Calculated properties

1. cadmium diarsenide (CdAs$_{2}$) (#98), +1.6% uniaxial strain along [001]: r²SCAN calculated minimum direct energy gap 1.105 eV